Simulation summary

When Na2CuHgF6 (P21/c) is calculated with HSE, the calculated band gap is 4.15 eV. We ran r²SCAN on BaLaAu3 (Cmcm) and found that its calculated band gap is 0.00 eV. When C12H5Cl5 (P-1) is calculated with HSE, the calculated band gap is 4.36 eV. We ran r²SCAN on ZrAu (P4/mmm) and found that its calculated band gap is 0.00 eV. When C7H3BrFNO3 (P2_1) is calculated with HSE, the calculated band gap is 3.55 eV. When La3Ru (Pnma) is calculated with r²SCAN, the calculated band gap is 0.00 eV. We ran r2SCAN+rVV10 on Ac3SbN2 (Cmcm) and found that its calculated band gap is 1.25 eV. When NbRhGe (Pnma) is calculated with r²SCAN, the calculated band gap is 0.00 eV.